Cs3RbPd2Se4 (Cm, no. 8) | vdW-DF-cx (remark: doubtful: it includes the strain energy of another functional's geometry) | energy of mixing from Rb2PdSe2 and Cs2PdSe2 in the Immm structure 3.591 meV/atom